Calculated properties

Task: estimate the r²SCAN result for an As(Si) center in β-silicon nitride (charge +1, atom: N with 2 Si at 1.76 Å and 1 As at 1.78 Å, 1.8 Å from the defect).
Answer: QTAIM atomic charge of N in the ground state -1.95 e and change in N Bader charge relative to the perfect crystal 0.36 e

Task: estimate the HSE06 result for a Mg(Ga) center in beta-gallium(III) oxide [C2/m, no. 12] (on the Ga site with 6 O neighbours at a mean 2.00 Å, net spin 1 μB at charge 0 and 0 μB at charge -1) (remark: the carrier changes its orbital on the way; this level is far from its measurements; such barriers missed their lab check, and real ones can be far lower).
Answer: electron capture barrier Eb (classical, CCD, initial charge state q = 0) 0.74 eV

Q: What does r2SCAN-D4/SMD//B3LYP-D4 give for the aqueous cleavage of the Hf-N bond of Hf(NH2)3-NHHf(NH2)3 (a cluster model of a nitrogen-rich nitride of Hf) by OH⁻ (3 further explicit waters, etchant at 1 mol/L, hydrolysis) (remark: this method missed its lab check; includes the metal's uptake of water; the metal may hold too few waters; forms with a further bridge, which can be much lower, were left out)?
A: The Gibbs free energy of the reactant complex relative to the separated reactants at 25 °C is -270.0 kJ mol⁻¹, the G(TS) − ΣG(isolated reactants) for Hf–N bond cleavage at 25 °C is -224.2 kJ mol⁻¹ and the G_rel of the product complex (25 °C, reference: infinitely separated reactants) is -291.6 kJ mol⁻¹.

Q: What does HSE06 on r2SCAN geometries give for an O atom (bonded to 1 In, 1 Ga and 2 Zn; 3.27 Å from the defect) at interstitial H (charge -1; as H on metal; nearest metals In at 1.9 Å, In at 1.9 Å, Ga at 2.8 Å, Ga at 2.8 Å and Zn at 3.2 Å) in InGaZnO4 in the amorphous phase (remark: such values missed their lab check; a learned potential made the glass; usually not the lowest form at this charge; includes a lasting rearrangement of the glass)?
A: The C_Q (e²qQ/h) of ¹⁷O is 4.69 MHz.

Q: What does rev-vdW-DF2 give for the band of the twist of BH2 bonded to two Ge (mixed with the wag of H bonded to B and Ge; one mode per cell) at the reacting site after the step B2H6(g) → BH3* + BH3(g) (at the two atoms of one dimer (bare Ge and bare Ge)) on otherwise H-covered Si(001)-2×1, with its top layer of Ge (2.4 nm² cell) (remark: the product may have lower forms)?
A: The harmonic frequency is 924 cm-1.

Q: What does rev-vdW-DF2//r2SCAN+rVV10 give for the reaction [C2H3O2]* + HfCl4 → Cl* + [C2H3O2]HfCl3* at a full inhibitor layer of acetic acid (bound by AcOH + OH* → C2H3O2* + H2O; 4.1 per nm²) on amorphous MoO3 with 4.1 OH per nm² (a model of molybdenum's native oxide) (1.46 nm² cell) (remark: not checked against measurements; a surface atom is drawn up, over an unknown barrier; in the adsorbed product the ligand only bridges to the surface; one patch of a glass that a learned potential made; other bonds change too; the reference layer relaxed to a lower form)?
A: The adsorbed-product state energy with respect to the isolated reactants is -0.97 eV.

Q: What does ωB97X-D3(BJ) give for gaseous Mo(CF3)Cl5 (name: pentachloro(trifluoromethyl)molybdenum)?
A: The E_ZPE is 0.593 eV.

Q: What does ωB97M-V//ωB97X-D3(BJ) give for the gas-phase dissociation InMe2(vinyl)⁻ → InMe2⁻ + C2H3 (remark: not checked against measurements)?
A: The ΔE_diss(0 K) is 2.18 eV.

Task: estimate the r²SCAN result for the Ga(Si)-S(O) associate in quartz (silicon dioxide) [P3221, no. 154] (charge -1, atom: O with 1 Si at 1.58 Å and 1 Ga at 1.82 Å, 1.8 Å from the defect).
Answer: QTAIM atomic charge of O in the ground state -1.50 e and change in O Bader charge relative to the perfect crystal 0.13 e

Task: estimate the rev-vdW-DF2 result for the reaction N2* → 2 N* on Hf/N-terminated HfN(100) (remark: not checked against measurements; the program warned about an electronic state).
Answer: ΔrE for separately adsorbed species 1.44 eV

Task: estimate the RPBE//r2SCAN+rVV10 result for the reaction C2H5* → H* + C2H4(g) (β-hydride elimination; the group's β H atom goes to the Si atom that bore the alkyl) at two bonded surface atoms (Si-C2H5 and C-H) on otherwise H-covered (11-20) surface of 4H-SiC (1.07 nm² cell) (remark: not checked against measurements).
Answer: reaction barrier 4.38 eV and Eb,rev referenced to the adsorbed products 3.49 eV

Task: estimate the HSE06 on r2SCAN geometries result for an O atom (bonded to 4 Ga at 1.87 to 2.09 Å) in amorphous In-Ga oxide (In:Ga = 1:5) (defect-free, quenched sample 2) (remark: such values missed their lab check; a learned potential made the glass).
Answer: C_Q (e²qQ/h) of ¹⁷O 2.37 MHz

Q: What does r2SCAN+rVV10 give for the 4-cation-layer unsupported (101) slab of anatase TiO2 (space group I41/amd) (at -2% biaxial strain, bare) (remark: not checked against measurements; these methods wrongly put other TiO2 phases below rutile)?
A: The energy relative to the bulk rutile (P42/mnm) phase without strain is 263.8 meV per cation and the energy of the equally strained crystal that it was cut from relative to the bulk rutile (P42/mnm) phase without strain is 20.9 meV per cation.

Q: What does r2SCAN+rVV10 give for single Fe atom on freestanding 1T-HfS2 monolayer with two S vacancies at nearest sites on opposite faces (at the transition state for passing through)?
A: The out-of-plane distance from the center plane of the sheet is 0.75 angstrom, the QTAIM charge of Fe is -0.07 e, the shortest Fe–S distance d_min is 2.38 angstrom, the shortest Fe–Hf distance d_min is 2.47 angstrom and the sheet deformation energy is 1.13 eV.

Task: estimate the r²SCAN result for an O atom (bonded to 2 Ga and 2 Zn; 2.93 Å from the defect) at interstitial H (charge -1; as a hydroxyl; nearest metals Ga at 2.3 Å, Zn at 2.5 Å, Ga at 2.6 Å, In at 2.8 Å and In at 2.8 Å) in amorphous oxide with a metal composition of In:Ga:Zn = 3:2:1 (remark: such values missed their lab check; a learned potential made the glass; metals trap two of the electrons, and in HSE06 such forms are almost never as stable as charge +1; includes a lasting rearrangement of the glass).
Answer: C_Q (e²qQ/h) of ¹⁷O 2.61 MHz and η (EFG) 0.15

Task: estimate the CCSD(T)//ωB97X-D3(BJ) result for the gas-phase dissociative ionization e⁻ + InMeBr2 → InMeBr⁺ + Br + 2 e⁻ (remark: not checked against measurements).
Answer: thermochemical onset at 0 K 10.26 eV

Task: estimate the r2SCAN+rVV10 result for adsorbed N2H4 on clean AlN(10-10) (coverage 1.08 per nm², intact).
Answer: E_def,surf 0.51 eV, adsorbate strain energy (distortion/interaction analysis) 0.52 eV, adsorbate-surface interaction energy relative to the deformed fragments -3.71 eV, ΔEc,nl on adsorption (nonlocal dispersion term) -0.24 eV, ΔZPVE upon adsorption 0.07 eV and top harmonic vibrational wavenumber of the adsorbate 3514 cm-1

Task: estimate the r2SCAN + T-matrix and Boltzmann transport result for a Ca(C) center in cubic diamond (carbon) (charge -2, no free-carrier scattering, 1e20 defects/cm³) (remark: this method missed its lab check on dopants that give free carriers).
Answer: mean phonon-defect scattering rate at 4 THz (force-constant perturbation only) 11 ns⁻¹, mean phonon-defect scattering rate at 6 THz (force-constant perturbation only) 1100 ns⁻¹, mean phonon-defect scattering rate at 8 THz (force-constant perturbation only) 110 ns⁻¹, mean phonon-defect scattering rate at 12 THz (force-constant perturbation only) 75 ns⁻¹, mean phonon-defect scattering rate at 16 THz (force-constant perturbation only) 160 ns⁻¹ and mean phonon-defect scattering rate at 24 THz (force-constant perturbation only) 130 ns⁻¹

Task: estimate the PBEsol on HSE06 geometries result for Hf on Al's site in alpha-Al2O3 [R-3c] (charge 0, spin 1/2, about C3 symmetry, nucleus: Al with 6 O at 1.86 to 2.00 Å, 2.78 Å from the atom with the most spin).
Answer: quadrupole coupling constant CQ(²⁷Al) 2.04 MHz and spin density integrated over the atom's Voronoi cell 0.010 electrons

Task: estimate the r2SCAN on r2SCAN+rVV10 geometries result for a C atom (in C2H6N; bonded to 3 H and N; one of 4 alike) of the adsorbed product of the step Hf(NMe2)3* → Hf(NMe2)2* + NMe2* (earlier: Hf(NMe2)4 dissociates at its bond to NMe2) on bare wurtzite ZnO(10-10) surface (coverage 0.75 per nm²) (remark: the product may have lower forms).
Answer: atoms-in-molecules (AIM) charge on C in the ground state 0.30 e, q_Bader(C) with the core hole (hole charge included) -0.76 e, increase in the adsorbate's Bader electron population with the core hole (an overestimate of the charge transfer) 0.18 and range (max − min) of C 1s shifts over like atoms in the initial-state approximation 0.24 eV

Q: What does r2SCAN-D4//PBE0-D3(BJ) give for the gas-phase reaction TiCp2Br2 → TiCp2Br + Br?
A: The bond dissociation enthalpy at 298 K is 259.9 kJ mol⁻¹.

Task: estimate the PBEsol + Boltzmann transport with a constant mean free path result for Li2AuBi [F-43m, no. 216] (r2SCAN structure) (remark: the same calculation in r2SCAN missed its lab check; the lattice has imaginary phonons at 295 K in one or more functionals).
Answer: normal Hall coefficient at 295 K (low field, negative for n-type conduction) -5.01 ×10⁻¹⁰ m³/C

Q: What does HSE06 ΔSCF on r2SCAN geometries give for Ta on Ga's site in wurtzite GaN [P63mc] (charge +2, atom: Ga with 4 N at 1.92 to 2.03 Å, 3.3 Å from the defect) (remark: such values missed their lab check, which had only other elements)?
A: The Ga 2p core-level binding energy shift from the defect-free crystal is 0.96 eV.

Task: estimate the B2GP-PLYP-D3(BJ)//ωB97X-D3(BJ) result for the Co(CO)2⁺ + SiCl3⁻ channel in the electron-impact ion-pair dissociation of gas-phase Co(SiCl3)(CO)2 (remark: not checked against measurements; a ground state's spin is unsure).
Answer: thermochemical onset at 0 K 6.23 eV